Simulation summary

SrZn2Sb2 (P-3m1) by r²SCAN+rVV10 -> n(Zn 3d) per atom summed over filled states 10, zinc 3d band centre (filled states only, Fermi level at zero) -7.69 eV, n(Sb 5s) per atom summed over filled states 1.8, antimony 5s band centre (filled states only, Fermi level at zero) -9.66 eV, n(Sb 5p) per atom summed over filled states 4.7, antimony 5p band centre (filled states only, Fermi level at zero) -2.70 eV
Co2NbO9Sr3 (C2) by r²SCAN -> average cobalt spin moment with its induced spin polarisation included 3.32 Bohr magnetons
P2Rh3 (P-4m2) by r²SCAN -> interband contribution to ε_2 at 3 eV 20, interband contribution to ε_2 at 5 eV 9.5
RbMnScTe3 (Cmcm) by r²SCAN+rVV10 -> hole effective mass along the a axis 0.30 m_e, effective hole mass along the crystallographic c axis 1.4 m_e, hole effective mass along [010] 3.4 m_e